Simulation summary

We ran r²SCAN+rVV10 on NiAs-type BaO in P63/mmc and found that its formation energy per atom is -2.83 eV per atom. In the lab, BaO (cubic, Fm-3m) shows a formation enthalpy of -558.1 kJ/mol (293 K).